formula; space group; theory; remark; formation energy [eV/atom]
MgCd3STe3; P3m1; PBEsol; -; -0.6
Cs2CoCl4F2; I4/mmm; PBEsol; doubtful; -1.6